First-principles data

Crystal	Space group	System	lab value	Functional	Remark	Result
Hf2In2N	R-3m	on the lattice of Ti2In2N	-	PET-MAD-S 1.6 (machine-learned potential)	-	lowest zone-center optical phonon frequency (negative if imaginary) 63.35 cm⁻¹
MgNbRh2	P4/mmm	-	-	r²SCAN	-	lowest zone-center optical phonon frequency (negative if imaginary) 107.3 cm⁻¹
TiVCo2As2	P-4m2	-	-	PET-OMat-S (machine-learned potential)	-	lowest zone-center optical phonon frequency (negative if imaginary) 139.0 cm⁻¹
NiPdIn4	P4/mmm	-	-	SevenNet-0 (machine-learned potential)	-	lowest zone-center optical phonon frequency (negative if imaginary) 60.09 cm⁻¹
GaAl3N3P	Amm2	-	-	GGA-PBEsol	-	lowest zone-center optical phonon frequency (negative if imaginary) 92.70 cm⁻¹
Nb2O5	Fdd2	-	Nb2O5 (B, C2/c): refractive index 2.64 (at 632.8 nm)	GGA-PBEsol	-	lowest zone-center optical phonon frequency (negative if imaginary) 24.78 cm⁻¹; one-third of the trace of the high-frequency dielectric tensor 2.744; static refractive index n(0) averaged over directions 1.656
COS	R3m	at 1.5 GPa	-	r2SCAN+D3(BJ)	-	lowest zone-center optical phonon frequency (negative if imaginary) 136.4 cm⁻¹
ordered CdSe0.8Te0.2	R3m	-	-	r²SCAN	-	lowest zone-center optical phonon frequency (negative if imaginary) 22.07 cm⁻¹
MgCdZn3Te5	R3m	-	-	PET-OMat-S+D3(BJ) (machine-learned potential)	-	lowest zone-center optical phonon frequency (negative if imaginary) 21.40 cm⁻¹; average κL at 300 K 3.558 W/mK; κph(300 K) perpendicular to the c axis 4.167 W/mK; lattice contribution to the c-axis thermal conductivity at 300 K 2.340 W/mK; isotropic average of the lattice thermal conductivity tensor at 300 K in the absence of isotopic disorder 3.637 W/mK
BaLa2HfO6	R3	-	-	MACE-MPA-0 (machine-learned potential)	-	lowest zone-center optical phonon frequency (negative if imaginary) 76.03 cm⁻¹
Nb8Hf	I4/mmm	-	-	r²SCAN	-	lowest zone-center optical phonon frequency (negative if imaginary) 87.74 cm⁻¹
Mg2AuSn	P4/mmm	-	-	GGA-PBEsol	-	lowest zone-center optical phonon frequency (negative if imaginary) 54.20 cm⁻¹; phonon resistivity ρph perpendicular to c at T = 300 K 7.067 μΩ cm; e-ph resistivity at 300 K (I ∥ c) 10.35 μΩ cm; electron-phonon mass enhancement parameter λ 0.533; electron mean free path (EMFP) at 300 K 10.80 nm
Ba4ClF7	Pm	-	-	PET-MAD-S 1.6 (machine-learned potential)	-	lowest zone-center optical phonon frequency (negative if imaginary) 36.43 cm⁻¹
ZnIn2GeO6	P-3m1	-	-	DFT-LDA	-	lowest zone-center optical phonon frequency (negative if imaginary) 13.00 cm⁻¹
NaAg3SiSe4	P-43m	-	-	PET-OMAD-S (machine-learned potential)	-	lowest zone-center optical phonon frequency (negative if imaginary) -29.45 cm⁻¹
Cr4PdGaS8	F-43m	-	-	GGA-PBEsol	-	lowest zone-center optical phonon frequency (negative if imaginary) 96.72 cm⁻¹
SrAl2SnSi	I4mm	-	-	HSE	doubtful: it relaxed to a cell whose proportions differ from the given one's by over 8%	lowest zone-center optical phonon frequency (negative if imaginary) 82.55 cm⁻¹
Si2CN4	Aea2	-1.2% uniaxial strain along [100]	-	HISS	-	lowest zone-center optical phonon frequency (negative if imaginary) 106.9 cm⁻¹
ordered In0.25Ga0.25Al0.5P0.5Sb0.5	P2	-1.2% biaxial strain in the (001) plane	-	PET-OMat-S (machine-learned potential)	-	lowest zone-center optical phonon frequency (negative if imaginary) 52.64 cm⁻¹
CaLa2PtO	P4/mmm	-	-	GGA-PBEsol	-	lowest zone-center optical phonon frequency (negative if imaginary) 26.38 cm⁻¹
RbTaO3	R-3	on the lattice of KTaO3	-	GGA-PBEsol	-	lowest zone-center optical phonon frequency (negative if imaginary) 91.57 cm⁻¹
ordered Sc0.4In0.2Ga0.4N	C2/m	-	-	r²SCAN	-	lowest zone-center optical phonon frequency (negative if imaginary) 35.63 cm⁻¹
BaLaCd2Zn2	P-3m1	-	-	GGA-PBEsol	-	lowest zone-center optical phonon frequency (negative if imaginary) 49.60 cm⁻¹; phonon resistivity ρph perpendicular to c at T = 300 K 62.96 μΩ cm; e-ph resistivity at 300 K (I ∥ c) 268.0 μΩ cm; electron-phonon mass enhancement parameter λ 0.949; electron mean free path (EMFP) at 300 K 2.579 nm
CaAgSeI	R-3m	-	-	r2SCAN+D3(BJ)	-	lowest zone-center optical phonon frequency (negative if imaginary) 29.79 cm⁻¹